First-principles data

orthorhombic LaAu in Cmcm, orthorhombic | DFT (PBEsol) | density of states N(E) averaged over approximately EF ± 0.2 eV: 0.742 states/eV per atom | mean Fermi velocity ⟨vF⟩: 4.361 10⁵ m/s